DFT results

Formula & Symmetry & Method & Remark & Bulk modulus B [GPa] \\
\hline
Ga$_{9}$Mo$_{2}$Ti & Fmmm & HSE06 & doubtful: the cell is unstable against strain in DFT & 139 \\
NbTa$_{2}$Si$_{2}$ & P4/mbm & PET-OMat-S (machine-learned potential) & - & 195 \\
V$_{2}$TiC$_{2}$ & R-3m & HSE06 & - & 260 \\
ScHf$_{3}$P$_{4}$ & P3m1 & PBEsol & - & 140 \\
Al$_{2}$Ga$_{2}$P$_{3}$Sb & P3m1 & SevenNet-0 (machine-learned potential) & - & 69 \\
W$_{3}$Ta$_{2}$HfC$_{6}$ & P4/mmm & PET-MAD-S 1.6 (machine-learned potential) & - & 309 \\
Ga$_{2}$CuPd$_{3}$ & P4/mmm & HSE06 & doubtful: the cell is unstable against strain in DFT & 153 \\
GaPt$_{2}$Ag$_{4}$Ge & P-6m2 & PBEsol & - & 133 \\
HfSi2C3 & Pmm2 & PET-MAD-S 1.6 (machine-learned potential) & - & 189 \\
Ga$_{2}$CuZr & P4/nmm & PBEsol & - & 113 \\
Cd7S4Te2Se & Imm2 & PET-MAD-S 1.6 (machine-learned potential) & - & 50 \\
GaZn$_{2}$Cu & Pmm2 & PET-OMAD-S (machine-learned potential) & - & 94 \\